rev-vdW-DF2 run on star-C4 adsorbed on Al-terminated γ-TiAl(110), star-C4: three bare carbon atoms around a fourth (remark: this method missed its lab check) finished: formation energy with CH₄(g) and H₂(g) as reference states = 5.28 eV
r2SCAN run on substitutional nitrogen impurity (N_O) in amorphous InGaZnO₄, charge 0, with N bonded to Zn at 1.93 Å, Ga at 1.99 Å, In at 2.13 Å (remark: a learned potential made the glass) finished: Bader effective charge of that N = -1.17 e
r²SCAN on r²SCAN+rVV10 geometries run on clean Ir(111), intact adsorbed MoCl5, coverage 0.98 per nm² (remark: may be in another magnetic state) finished: work function of the adsorbate-covered surface = 5.83 eV
ωB97X-D3(BJ) run on gaseous MgBr2⁻, doublet, anion of: magnesium dibromide finished: harmonic wavenumber of normal mode 1 of 3 in order of increasing frequency = 72 1/cm, harmonic wavenumber of normal mode 2 of 3 in order of increasing frequency = 261 1/cm, harmonic wavenumber of normal mode 3 of 3 in order of increasing frequency = 345 1/cm
DD-RSH-CAM run on hexagonal boron nitride, Ga replacing B (Ga_B) finished: Ga–N nearest-neighbour bond length for charge +1 = 1.79 Å, distance of the Ga atom from the lattice site, charge +1 = 1.05 Å, Ga–N nearest-neighbour bond length for charge 0 = 1.77 Å, distance of the Ga atom from the lattice site, charge 0 = 0.90 Å, Ga–N nearest-neighbour bond length for charge -2 = 1.90 Å, distance of the Ga atom from the lattice site, charge -2 = 1.01 Å
HISS run on c-indium sesquioxide, Li replacing In (Li_In), on the In site with 6 O neighbours at a mean 2.19 Å, net spin 1 μB at charge +1 and 0 μB at charge 0 (remark: the same atoms are lower as another defect; such values missed their lab check) finished: Eem for electron capture at q = +1 (vertical, if radiative) = 1.10 eV, vertical photoionization energy for electron emission from charge state 0 = 3.32 eV
r²SCAN+rVV10 run on a free-standing (101) film of 4 cation layers cut from polar orthorhombic (Pmn21) HfO2, indexed on a 3.4 × 5.1 × 3.8 Å cell, bare, faces named by its polarization as cut (remark: not checked against measurements; the film left that phase as it relaxed, and what it became depends on the search) finished: excess normal force per unit width per face along the 5.09 Å cell edge (positive in tension) = 2.71 N/m, surface excess stress per side of the slab, at right angles to the 5.09 Å cell axis (negative if compressive) = 3.06 N/m, unsigned excess shear stress τ per film face along the cell's 5.09 Å side = 5.74 N/m
ωB97M(2)//PBE0-D3(BJ) run on gas-phase reaction NbMe5 + H2O → NbMe4(OH) + CH4 (remark: not checked against measurements) finished: enthalpy of reaction at 298 K = -166.0 kJ mol⁻¹
r²SCAN+rVV10 run on amorphous SiO2 with 4.1 Si-CH3 per nm², C atom (in CH2O2; bonded to H and 2 O, and to C of the surface) of reacted HCOOH (turned into C2H5O2 (with CH3 from the slab, on Si)), coverage 0.69 per nm² (remark: one small patch, and a learned potential made the glass; other products may be lower) finished: length of the C–H bond = 1.10 Å, shortest C–O bond = 1.41 Å, largest bond length d(C–O) = 1.42 Å, d(C_ads–C_surf) = 1.51 Å, z coordinate relative to the highest non-hydrogen atom of the slab without adsorbate = -0.3 Å
ωB97M-V with measured sublimation enthalpies run on reaction Mo(PhMe)2(g) + 7 chd(g) → Mo(s) + 28/3 C6H6(g) + 8 H2(g), chd: 1,3-cyclohexadiene (remark: this method missed its lab check) finished: ΔH(298 K) of reaction = -2.69 eV
r²SCAN with a full core hole run on amorphous oxide with a metal composition of In:Ga:Zn = 4:1:1, O atom (of a hydroxyl; neighbours Zn at 2.08 Å (which has 4 O), In at 2.17 Å (5 O), In at 2.31 Å (5 O); H at 1.009 Å; 1.01 Å from the defect) at interstitial H (charge +1; as a hydroxyl; nearest metals Zn at 2.4 Å, In at 2.5 Å, In at 2.6 Å, In at 2.7 Å and In at 2.7 Å), 1 eV broadening, energy scale calibrated to ZnO's measured peak (remark: such values missed their lab check; a learned potential made the glass) finished: E_onset (O K-edge, σ = 0.25 Mb) = 532.80 eV, center of gravity of the O K-edge absorption from 528 to 548 eV = 539.57 eV, O K-edge XANES peak energy (peak 1 of 2) = 534.8 eV, position of the 2nd of 2 oxygen K-edge absorption peaks = 539.0 eV
RPBE run on copper (Cu), Nb–vacancy pair (Nb_Cu–V_Cu), in the lowest form on its migration path (remark: a rival form or path lies close; the same calculation in PBEsol missed its lab check) finished: relaxation volume = 2.4 Å^3